DFT results

Formula, Space group, Functional, Remark, Result
CaLuNi2P2, P63/mmc, DFT-r2SCAN, -, net magnetic moment 0.00 μB/atom
BiCuO3, R3c, DFT-r2SCAN, -, largest atomic moment 0.75 μB; magnetisation 0.00 T; lead of parallel spins over the best other order -116 meV per magnetic atom
LiCo2CrO4, Cmmm, "a learned potential, quasi-harmonic to first order, on a structure that the potential relaxed and DFT didn't", -, thermal expansion along c at 300 K by a learned potential 10.1 10⁻⁶/K
ThOCl2, P21/m, DD-r²SCANH with spin-orbit coupling, -, excess of the least direct gap over the band gap by DD-r2SCANH 0.00 eV
stannite-type Cu2HgGeS4, -, r²SCAN+rVV10, -, density-of-states mass of the electrons 0.09 mₑ; electron mass in the lightest direction 0.09 mₑ; electron mass in the heaviest direction 0.11 mₑ; electrons' distance to the next band at their edge 1.95 eV; density-of-states mass of the holes 1.21 mₑ; hole mass in the lightest direction 0.78 mₑ
LiMgAlH6(03-32) surface, P321, DFT-r2SCAN, -, ionization energy 5.83 eV
Ta2BP, P63/mmc, DFT-r2SCAN, -, net magnetic moment 0.00 μB/atom
MgB8O6, C2/m, DFT-r2SCAN, -, formation energy -1.67 eV/atom
NaOCN, P63mc, DFT-r2SCAN, -, density 1.94 g/cm³; cohesive energy 5.12 eV/atom
InSbBr6, C2, the Bethe-Salpeter equation (on r²SCAN's bands), -, total oscillator strength of the first bright exciton 0.30 per nm³; height of the lowest singlet exciton above the lowest triplet 254.5 meV; best-polarised oscillator strength of the first bright exciton 0.9 per nm³; binding energy of the lowest singlet exciton by the Bethe-Salpeter equation 0.816 eV; height of the first bright exciton above the lowest singlet 397 meV; separation of the lowest singlet from the first that isn't dark 0.000 meV
Li3Pt2Bi2, I-42d, r²SCAN+rVV10, -, net magnetic moment 0.00 μB/atom
strontium selenite (SrSeO3), Pnma, DFT-HSE06, -, calculated band gap 5.30 eV
Ga4(NH3)(NH2)Cl9, P1, r²SCAN+D4, -, volume 19.8 Å³/atom
AgPb2InS4, C2/m, DFT-r2SCAN, -, electronic permittivity 11.22
MgBeS2, I-42d, DFT-r2SCAN, without LO-TO splitting, highest zone-center phonon frequency 538 cm-1
AlSiS3, C2/m, r²SCAN+rVV10, -, density 2.60 g/cm³; energy above competing phases 39 meV/atom; cohesive energy 4.49 eV/atom